Task: estimate the r2SCAN+rVV10 result for a neutral vacant Se site (Va_Se) in defect chalcopyrite In2CdSe4 (Se-rich).
Answer: defect formation enthalpy ΔH_f 2.29 eV

Q: What does DFT (r2SCAN) give for LaCo3Ga2 intermetallic (P6/mmm)?
A: The transport spin polarization (negative if minority spins dominate) is 0.00 %, the minimum plasma frequency over all directions is 1.71 eV, the largest principal value of the plasma frequency tensor is 2.33 eV, the electron mean free path–resistivity product λρ_0 is 26.3 10⁻¹⁶ Ω m², the ρλ along the best axis is 17.5 10⁻¹⁶ Ω m² and the (ρλ)_max (worst axis) is 35.1 10⁻¹⁶ Ω m².

Q: What does DFT (r2SCAN) give for HeLa16 (P3m1) (no spin)?
A: The crystallographic density D_x is 6.09 g/cm^3, the E_coh is 3.63 eV/atom and the N(E_F) is 1.351 per eV per atom.

Task: estimate the r2SCAN+rVV10 result for GdLuI6 (gadolinium lutetium iodide) (R3) (remark: the magnetic order is undecided).
Answer: magnetic moment per atom 0.88 μ_B/atom